According to MACE-MPA-0 (machine-learned potential), GaBP2 (R3m) (+0.5% biaxial strain in the (10-10) plane) has an E(ε) − E(0) of 0.475 meV atom⁻¹ and an average in-plane stress (tensile positive) of 0.958 GPa. At the r2SCAN level, NaO2Cl (C2/c) (+1% uniaxial strain along [001]) shows an E(ε) − E(0) of 0.239 meV atom⁻¹ and a σ (uniaxial, tension positive) of 0.521 GPa. According to r2SCAN+SOC, orthorhombic-II hafnia (+1.2% biaxial strain in the (001) plane) has an E(ε) − E(0) of 3.856 meV atom⁻¹ and an average in-plane stress (tensile positive) of 5.080 GPa. According to GFN1-xTB (tight binding), tetragonal Al2GaP3 (I-4m2) (-1% biaxial strain in the (001) plane) has an E(ε) − E(0) of 1.404 meV atom⁻¹ and an average in-plane stress (tensile positive) of -1.060 GPa. According to SevenNet-l3i5+D3(BJ) (machine-learned potential), In2Ga4PAs5 (Pmm2) (-3.6% uniaxial strain along [001]) has an E(ε) − E(0) of 5.244 meV atom⁻¹ and a σ (uniaxial, tension positive) of -1.835 GPa. According to rev-vdW-DF2, tetragonal HfAg2LiNaS4 (P-42m) (-1% biaxial strain in the (001) plane) has an E(ε) − E(0) of 0.962 meV atom⁻¹ and an average in-plane stress (tensile positive) of -0.725 GPa. At the LDA level, trigonal Sn2ZrS3Se3 (P3m1) (+0.5% biaxial strain in the (0001) plane) shows an E(ε) − E(0) of 0.480 meV atom⁻¹ and an average in-plane stress (tensile positive) of 0.706 GPa. At the WC level, tetragonal ordered AlSb0.5As0.5 (P4/mmm) (+2.4% uniaxial strain along [110]) (remark: doubtful) shows an E(ε) − E(0) of 4.582 meV atom⁻¹. At the N12 level, chalcopyrite silver thiogallate (-1.5% uniaxial strain along [001]) shows an E(ε) − E(0) of 0.617 meV atom⁻¹ and a σ (uniaxial, tension positive) of -0.540 GPa. At the PBEsol level, α-vanadium(V) oxide (+2.25% shear strain between [010] and [100]) shows an E(ε) − E(0) of 0.849 meV atom⁻¹ and a shear stress of 0.955 GPa. According to r2SCAN, tetragonal TiSi2C3 (I-4m2) (-0.75% uniaxial strain along [001]) has an E(ε) − E(0) of 0.534 meV atom⁻¹ and a σ (uniaxial, tension positive) of -1.943 GPa. According to r2SCAN, orthorhombic Cu2BaGeSe4 (I222) (+1.5% biaxial strain in the (001) plane) has an E(ε) − E(0) of 2.558 meV atom⁻¹ and an average in-plane stress (tensile positive) of 1.032 GPa. According to PBEsol, monoclinic Cu2Ba2STeSe (Cm) (+2% biaxial strain in the (001) plane, other dimensions held) has an E(ε) − E(0) of 6.879 meV atom⁻¹ and an average in-plane stress (tensile positive) of 2.104 GPa. According to PET-OMAD-S (machine-learned potential), monoclinic potassium hydrogen sulfide (P2_1/m) (-1.2% biaxial strain in the (001) plane) has an E(ε) − E(0) of 0.824 meV atom⁻¹ and an average in-plane stress (tensile positive) of -0.509 GPa. According to PBEsol+D3(BJ), BeZn3Te4 (P-43m) (+0.75% biaxial strain in the (111) plane) has an E(ε) − E(0) of 1.082 meV atom⁻¹ and an average in-plane stress (tensile positive) of 0.889 GPa. According to rev-vdW-DF2, rhombohedral Te2Se (R3m) (-3% biaxial strain in the (0001) plane, other dimensions held) has an E(ε) − E(0) of 15.62 meV atom⁻¹ and an average in-plane stress (tensile positive) of -2.856 GPa. According to PBEsol, monoclinic ZnCd5SeS3Te2 (Cm) (-3% biaxial strain in the (010) plane) has an E(ε) − E(0) of 11.19 meV atom⁻¹ and an average in-plane stress (tensile positive) of -2.082 GPa. According to vdW-DF, 2H-WS2 (P63/mmc) (-0.75% biaxial strain in the (0001) plane) has an E(ε) − E(0) of 1.764 meV atom⁻¹ and an average in-plane stress (tensile positive) of -1.922 GPa. According to r2SCAN+D3(BJ), tetragonal ordered In0.25Ga0.5Al0.25P (P-4m2) (+1% biaxial strain in the (001) plane) has an E(ε) − E(0) of 1.729 meV atom⁻¹ and an average in-plane stress (tensile positive) of 1.326 GPa. At the r2SCAN+D3(BJ) level, rhombohedral KClF6 (R-3) (+2.25% uniaxial strain along [11-20]) shows an E(ε) − E(0) of 0.682 meV atom⁻¹ and a σ (uniaxial, tension positive) of 0.687 GPa. At the SevenNet-0 (machine-learned potential) level, Ba4SeTe3 (Cmmm) (+0.8% biaxial strain in the (001) plane) shows an E(ε) − E(0) of 0.296 meV atom⁻¹ and an average in-plane stress (tensile positive) of 0.143 GPa. According to r2SCAN, Al3InS6 (Cm) (+1% biaxial strain in the (001) plane) has an E(ε) − E(0) of 1.235 meV atom⁻¹ and an average in-plane stress (tensile positive) of 0.761 GPa. At the PET-MAD-S 1.6 (machine-learned potential) level, RaSr2Se3 (P-3m1) (+2% biaxial strain in the (11-20) plane, other dimensions held) shows an E(ε) − E(0) of 7.636 meV atom⁻¹ and an average in-plane stress (tensile positive) of 1.727 GPa. According to LDA, L10 FeNi (P4/mmm) (-3% uniaxial strain along [100]) (remark: doubtful) has an E(ε) − E(0) of 11.78 meV atom⁻¹. At the r2SCAN level, 3R-cuprous aluminate (+1% biaxial strain in the (10-10) plane) shows an E(ε) − E(0) of 2.862 meV atom⁻¹ and an average in-plane stress (tensile positive) of 4.858 GPa. According to PET-OMat-S+D3(BJ) (machine-learned potential), hexagonal barium bromide (+3% uniaxial strain along [1-100]) has an E(ε) − E(0) of 2.683 meV atom⁻¹ and a σ (uniaxial, tension positive) of 0.851 GPa. According to PET-OMat-S (machine-learned potential), rhombohedral ordered AlP0.5Sb0.5 (R3m) (+1.2% biaxial strain in the (0001) plane) has an E(ε) − E(0) of 2.840 meV atom⁻¹ and an average in-plane stress (tensile positive) of 1.501 GPa. According to PBEsol, trigonal B4P3Sb (P3m1) (-0.5% uniaxial strain along [1-100]) has an E(ε) − E(0) of 0.159 meV atom⁻¹ and a σ (uniaxial, tension positive) of -1.157 GPa. According to GFN1-xTB (tight binding), tetragonal Si3Ge2Sn (I-4m2) (-2.4% uniaxial strain along [001]) has an E(ε) − E(0) of 2.920 meV atom⁻¹ and a σ (uniaxial, tension positive) of -1.571 GPa. According to PET-OMat-S (machine-learned potential), trigonal ZnMg5O6 (P-3m1) (+1.5% biaxial strain in the (0001) plane) has an E(ε) − E(0) of 4.789 meV atom⁻¹ and an average in-plane stress (tensile positive) of 5.130 GPa. According to PET-OMat-S (machine-learned potential), tetragonal Ba2Sb (I4/mmm) (-1% uniaxial strain along [110]) has an E(ε) − E(0) of 0.496 meV atom⁻¹ and a σ (uniaxial, tension positive) of -0.368 GPa. At the PBEsol level, hexagonal Ga2S3 (P61) (-1% biaxial strain in the (11-20) plane) shows an E(ε) − E(0) of 1.220 meV atom⁻¹ and an average in-plane stress (tensile positive) of -0.930 GPa.